In4 La1 Ni1 (Cmcm) by r²SCAN -> shear modulus 36.2 GPa, Young's modulus 93 GPa